Simulation summary

Formula & Symmetry & Case & Theory & Remark & Result \\
\hline
zinc blende cadmium(II) telluride & - & (110) facet, 9.1 Å slab & PBEsol & doubtful: it includes the strain energy of another functional's geometry & surface formation energy 0.27 J m-2 \\
ordered In₀.₅Ga₀.₅Se & R3m, #160 & - & LDA & - & atomic volume 25.3 Å^3/atom \\
marcasite-type ruthenium ditelluride & - & (010) facet, 6.4 Å slab & HSE06@PBE & - & ionization potential 5.09 eV \\
TaNbCN & P3 & neutral Nb vacancy (3-fold site), 36-atom cell, from the pure elements & SevenNet-l3i5 (machine-learned potential) & - & ΔEf 4.29 eV \\
orthorhombic molybdenum hemicarbide & - & (010) facet, 9.1 Å slab & SevenNet-l3i5 (machine-learned potential) & - & surface formation energy 3.23 J m-2 \\
Ba3SrSi8 & R32 & neutral Si vacancy (site 1 of 2), 24-atom cell & PBEsol & - & average outward displacement of the defect's nearest neighbors 0.026 Å; largest displacement magnitude among host-lattice atoms 0.460 Å \\
ferroelectric orthorhombic zirconium oxide & - & neutral vacant Zr site, O-rich environment, 24 atoms per supercell & MACE-MPA-0+D3(BJ) (machine-learned potential) & - & ΔEf 4.88 eV \\
ordered Hf₀.₅Zr₂.₅N₄ & R3̄m, #166 & - & PBEsol & - & calculated density 6.648 g/cm³; average nearest-neighbor distance ⟨dNN⟩ 2.120 Å; unit-cell edge length a 6.421 Å; unit-cell parameter c 15.67 Å; average distance from Hf to its 4 nearest neighbors 2.183 Å; average distance from Zr to its 4 nearest neighbors 2.156 Å \\